HSE06 ΔSCF on r2SCAN+rVV10 geometries run on gaseous triisopropoxooxovanadium (VO(OiPr)3), O atom (bonded to C and V; one of 3 alike), free molecule (remark: its lab check passed, but lacked some of these elements) finished: core-level O 1s binding energy (from the vacuum level, calibrated to one measured line) = 536.85 eV, core-level O 1s binding-energy shift (relative to O bonded to 2 H in gaseous H2O) = -3.05 eV
PBEsol ΔSCF on r2SCAN+rVV10 geometries run on clean anatase TiO2(101) surface, O atom (bonded to C, and to Ti of the surface) of intact adsorbed HCOOH, coverage = 0.86/nm2 finished: core-level O 1s binding energy (from the vacuum level of the adsorbate-free surface, calibrated to one measured line) = 538.26 eV, core-level O 1s binding-energy shift (relative to the substrate's own line) = 2.59 eV
HSE06 ΔSCF on r2SCAN+rVV10 geometries run on bare amorphous InGaZnO4 substrate, O atom (bonded to Mo, and to Ga of the surface) of intact adsorbed MoO2Cl2, coverage = 0.86/nm2 (remark: its lab check passed, but had no case like this; one small patch, and a learned potential made the glass; partly dissociated, with a bond stretched by over 18%; at best metastable, as a reacted form is lower; less sure, as electrons probably drifted into a level that the hole pulls down) finished: core-level O 1s binding energy (from the vacuum level of the adsorbate-free surface, calibrated to one measured line) = 537.30 eV, core-level O 1s binding-energy shift (relative to the substrate's own line) = 1.25 eV
HSE06 ΔSCF on r2SCAN+rVV10 geometries run on clean α-Al2O3(0001) surface, surface O atom (bonded to 3 Al, and to Al of the adsorbate; 0.1 Å below the adsorbate-free surface's top heavy atom; one of 3 alike) beside intact adsorbed AlMe2Cl, coverage = 0.73/nm2 (remark: its lab check passed, but had no case like this) finished: core-level O 1s binding energy (from the vacuum level of the adsorbate-free surface, calibrated to one measured line) = 536.21 eV, core-level O 1s binding-energy shift (relative to the substrate's own line) = 0.97 eV